Simulation summary

Na4BaO3 (R-3) (compare: mixture) was studied in DFT (PBE), where its band gap in PBE equals 2.29 eV.